First-principles data

1. the aqueous cleavage of the Ti-O bond of TiF3-OTi(OH)3 (a cluster model of TiO2) by OH⁻, 3 further explicit waters, etchant at 1 mol/L, hydrolysis: PBE0-D3(BJ)/SMD//B3LYP-D4 (remark: this method missed its lab check; no saddle was found, so a constrained structure stands in for it; includes the metal's uptake of water; the metal may hold too few waters; forms with a further bridge, which can be much lower, were left out) Gibbs free energy of activation for Ti–O bond cleavage at 25 °C relative to the separated reactants -46.4 kJ mol⁻¹
2. reaction in which aqueous peracetic acid oxidizes the germanium–hydrogen bond of the Ge(GeH3)(SiH3)2-H cluster model for SiGe, +3 explicit H2O, 1 M etchant, 1-step oxidation: ωB97M-V/SMD//B3LYP-D4 (remark: this method missed its lab check; probably too high, as this functional overestimates saddles with a long O-O bond) Gibbs energy of activation Δ‡G at 25 °C referenced to the separated reactants (Ge–O and H–O bond making, Ge–H and O–O bond breaking) 119.6 kJ mol⁻¹
3. GeH3-H + H2SO5 reaction (Ge–H oxidation, aqueous), one-step oxidation by 1 molar preassociated etchant with 3 added explicit waters: ωB97M-V/C-PCM//B3LYP-D4 (remark: this method missed its lab check; probably too high, as this functional overestimates saddles with a long O-O bond) ΔG‡ relative to separated reactants for Ge-O bond formation, H-O bond formation, Ge-H bond breaking, O-O bond breaking and H transfer, 25 °C 154.8 kJ mol⁻¹
4. the aqueous oxidation of the Si-Si bond of Si(BH3⁻)(SiH3)(OH)-SiH3 (a cluster model of silicon with boron) by peracetic acid, 3 further explicit waters, etchant at 1 mol/L, one-step oxidation: ωB97M-V/C-PCM//B3LYP-D4 (remark: this method missed its lab check) ΔG‡ (separated-reactant reference), 2 Si-O bonds form while Si-Si and O-O break and 2 H transfer, 25 °C 94.6 kJ mol⁻¹
5. Hf–N hydrolysis step in wet etching of surface-oxidized hafnium nitride by aqueous acid (H3O⁺ on the Hf(OH)3-NHHf(OH)3 cluster), extra explicit H2O: 3, etchant: 1 mol/L, reaction type: hydrolysis: ωB97M-V/SMD//B3LYP-D4 (remark: this method missed its lab check; the vibrations don't confirm a saddle; includes the metal's uptake of water; the metal may hold too few waters; forms with a further bridge, which can be much lower, were left out) Gibbs free energy of activation for Hf–N bond cleavage at 25 °C relative to the separated reactants -142.5 kJ mol⁻¹
6. OH⁻-induced splitting of TaO(OH)2-OTaO(OH)2 (Ta2O5 model cluster) at its Ta–O bond under aqueous conditions, extra explicit H2O: 2, etchant: 1 mol/L, reaction type: hydrolysis: ωB97M-V/SMD//B3LYP-D4 (remark: this method missed its lab check; in ωB97M-V/SMD it lies below a neighboring minimum, so is no barrier from that side; includes the metal's uptake of water; the metal may hold too few waters; forms with a further bridge, which can be much lower, were left out) free energy of the activated complex relative to the isolated reactants, Ta-O rupture and H transfer, 25 °C -76.8 kJ mol⁻¹
7. HF-assisted aqueous H2O2 oxidation of Si-H in the SiH(SiH3)2-H model cluster of silicon, one-step oxidation by 1 molar preassociated etchant with 3 added explicit waters: ωB97M-V/C-PCM//B3LYP-D4 (remark: this method missed its lab check) G(TS) − G(separated reactants) at 25 °C for the step that forms Si–O and H–O, breaks Si–H and O–O and transfers 4 H 151.3 kJ mol⁻¹
8. Ge–Se bond cleavage in GeH2(OH)-SeGeH3 (a cluster model of GeSe) by HBr in aqueous solution, explicit solvation by 3 extra waters, 1 molar etchant in preassociated form, direct channel, not via an adduct: PBE0-D3(BJ)/SMD//B3LYP-D4 (remark: this method missed its lab check; the vibrations don't confirm a saddle) Gibbs free energy of the transition state (Ge–Br formation, Ge–Se cleavage) relative to the separated reactants at 25 °C 63.8 kJ mol⁻¹
9. the aqueous oxidation of the Ge-H bond of GeH2(SiH3)-H (a cluster model of SiGe) by H2O2 with HCl, 3 further explicit waters, etchant at 1 mol/L, its parts already together, one-step oxidation: ωB97M-V/SMD//B3LYP-D4 (remark: this method missed its lab check; probably too high, as this functional overestimates saddles with a long O-O bond) Gibbs energy of activation Δ‡G at 25 °C referenced to the separated reactants (Ge–O and H–O bond making, Ge–H and O–O bond breaking) 129.7 kJ mol⁻¹
10. the aqueous cleavage of the W-O bond of WO2(OH)-OWO2OH (a cluster model of WO3) by OH⁻, 2 further explicit waters, etchant at 1 mol/L, hydrolysis: ωB97M-V/C-PCM//B3LYP-D4 (remark: this method missed its lab check; in ωB97M-V/SMD it lies below a neighboring minimum, so is no barrier from that side; includes the metal's uptake of water; the metal may hold too few waters; forms with a further bridge, which can be much lower, were left out) Gibbs free energy of activation for W–O bond cleavage at 25 °C relative to the separated reactants -154.7 kJ mol⁻¹